With B3LYP-D4/C-PCM, we obtain for the second transition state in the aqueous cleavage of the Si-O bond of Si(OSiH3)2(OH)-OSiH3 (a cluster model of SiO2) by HF with HCl (3 further explicit waters, etchant at 1 mol/L, its parts already together, associative path; at this point: H transfer) a magnitude of the imaginary wavenumber of 320 cm⁻¹.
Calculations on the transition state of the gas-phase protolysis MoHCl4 + H2 → MoH2Cl3 + HCl (doublet path) with ωB97X-D3(BJ) yield a magnitude of the imaginary wavenumber of 785 cm⁻¹, a d(Mo–H) of the additional bond between the reactants of 1.92 Å, a Mayer bond index of the additional Mo–H bond joining the two reactants of 0.24, a net Hirshfeld charge on the first reactant moiety of -0.07 e and a net spin population on the first reactant fragment of 0.99.
With B3LYP-D4/C-PCM, we obtain for the second transition state in the aqueous cleavage of the Ti-O bond of TiF3-OTi(OH)3 (a cluster model of TiO2) by HF2⁻ (3 further explicit waters, etchant at 1 mol/L, a path on which the metal first binds the new group; at this point: Ti-F forms and H transfer) a magnitude of the imaginary wavenumber of 98 cm⁻¹.
Calculations on the transition state of the gas-phase oxidative addition Ir(Me-amd)(CO)2 + N2H4 → Ir(Me-amd)(NH2)2(CO)2 (singlet path; Me-amd: N,N'-dimethylacetamidinate) with ωB97X-D3(BJ) (remark: spin-contaminated) yield a magnitude of the imaginary wavenumber of 823 cm⁻¹, a net Hirshfeld charge on the first reactant moiety of -0.06 e and a magnitude of the fragment spin population of reactant 1 of 0.33.
With ωB97X-D3(BJ), we obtain for the TS of the protolysis TaCl3I2(g) + HI(g) → TaCl2I3(g) + HCl(g) (on the singlet potential energy surface) a magnitude of the imaginary wavenumber of 621 cm⁻¹ and a net Hirshfeld charge on the first reactant moiety of -0.05 e.
Calculations on the transition state of the gas-phase abstraction Cu(Me-amd) + O → Cu(CH3NC(CH3)NCH2) + OH (triplet path; Me-amd: N,N'-dimethylacetamidinate) with ωB97X-D3(BJ) yield a magnitude of the imaginary wavenumber of 1806 cm⁻¹, a d(Cu–O) of the additional bond between the reactants of 1.80 Å, a Mayer bond index of the additional Cu–O bond joining the two reactants of 0.96, a net Hirshfeld charge on the first reactant moiety of 0.43 e and a net spin population on the first reactant fragment of 1.28.
Calculations on the TS of the protolysis Si(OCH3)4(g) + N2H4(g) → Si(NHNH2)(OCH3)3(g) + CH3OH(g) (on the singlet potential energy surface) with ωB97X-D3(BJ) yield a magnitude of the imaginary wavenumber of 1111 cm⁻¹ and a net Hirshfeld charge on the first reactant moiety of -0.15 e.
Calculations on the TS of the protolysis Ga(C2H5)2Cl(g) + HCl(g) → Ga(C2H5)Cl2(g) + C2H6(g) (on the singlet potential energy surface) with ωB97X-D3(BJ) yield a magnitude of the imaginary wavenumber of 1025 cm⁻¹ and a net Hirshfeld charge on the first reactant moiety of 0.04 e.
With ωB97X-D3(BJ), we obtain for the TS of the protolysis W(OH)2Br3(g) + H2O(g) → W(OH)3Br2(g) + HBr(g) (doublet-state reaction) a magnitude of the imaginary wavenumber of 649 cm⁻¹, a net Hirshfeld charge on the first reactant moiety of -0.03 e and a net spin population on the first reactant fragment of 0.96.
Calculations on the transition state of the gas-phase ligand exchange NiH(tmeda)Cl + BH3 → NiH2(tmeda) + BH2Cl (triplet path, step 1 of 2; tmeda: tetramethylethylenediamine) with ωB97X-D3(BJ) yield a magnitude of the imaginary wavenumber of 144 cm⁻¹, a net Hirshfeld charge on the first reactant moiety of 0.01 e and a net spin population on the first reactant fragment of 1.98.
With ωB97X-D3(BJ), we obtain for the TS of the protolysis VCl4(g) + CH3OH(g) → V(CH3O)Cl3(g) + HCl(g) (doublet-state reaction) a magnitude of the imaginary wavenumber of 912 cm⁻¹, a net Hirshfeld charge on the first reactant moiety of -0.14 e and a net spin population on the first reactant fragment of 0.99.
With ωB97X-D3(BJ), we obtain for the TS of the protolysis Al(CH3)I2(g) + HI(g) → AlI3(g) + CH4(g) (on the singlet potential energy surface) a magnitude of the imaginary wavenumber of 821 cm⁻¹, a d(Al–H) of the additional bond between the reactants of 1.91 Å, a Mayer bond index of the additional Al–H bond joining the two reactants of 0.14 and a net Hirshfeld charge on the first reactant moiety of -0.11 e.